Computed values

Within scalar-relativistic LDA, an isolated neutral Mg–Cs atom pair (lowest-energy state found, zero impact parameter, as a function of c.m. collision energy) (remark: not checked against measurements) is found to have a distance of closest approach r_0 at E = 1 eV of 2.753 Å, a distance of closest approach r_0 at E = 3 eV of 2.266 Å, a distance of closest approach r_0 at E = 10 eV of 1.800 Å, a distance of closest approach r_0 at E = 30 eV of 1.437 Å, a distance of closest approach r_0 at E = 100 eV of 1.057 Å and a distance of closest approach r_0 at E = 300 eV of 0.786 Å.